Calculations on Se$_{\mathrm{S}}$ (site 3 of 4) in monoclinic HfZr$_2$TaS$_8$ in C2/m (1 in every 16 substituted) with SG4 (remark: doubtful: it includes the strain energy of another functional's geometry) yield a substitution energy of 0.3 eV.

Calculations on Sn substituting for V (12-fold site) in V3B2 in P4/mbm (1 in 18) with SevenNet-l3i5 (machine-learned potential) yield a substitution energy of 2.1 eV.

Calculations on Te substituting for S (next to 2 Cu and 2 Pt) in Pt2CuS4 in P-1 (1 in 24) with DFT-PBEsol (remark: doubtful: it relaxed to a cell whose proportions differ from the given one's by over 8%) yield a substitution energy of 0.6 eV.

Calculations on Ga substituting for Cu (site 1 of 2) in Cu2ZnSnS4 in I-4 (1 in 10) with DFT-HSE06 (remark: doubtful: it includes the strain energy of another functional's geometry) yield a substitution energy of 2.0 eV.

With PET-OMat-S (machine-learned potential), we obtain for Hf$_{\mathrm{Mg}}$ in wurtz-stannite MgCu$_2$SiS$_4$ (1 in every 4 substituted) a substitution energy of 2.0 eV.

Calculations on Sb$_{\mathrm{S}}$ (site 3 of 4) in monoclinic ordered Hg$_{0.4}$Zn$_{0.6}$S$_{0.8}$Se$_{0.2}$ in Cm (1 in every 20 substituted) with DFT-r2SCAN yield a substitution energy of 2.5 eV.

Calculations on Bi substituting for Cd in PbCdI4 in C2/m (1 in 6) with r²SCAN+rVV10 (remark: doubtful) yield a substitution energy of 2.0 eV.

With DFT-r2SCAN, we obtain for Zr$_{\mathrm{Y}}$ (6-fold site) in orthorhombic Y$_3$RuO$_7$ in C222$_1$ (1 in every 12 substituted) (remark: not the ground state) a substitution energy of -0.1 eV.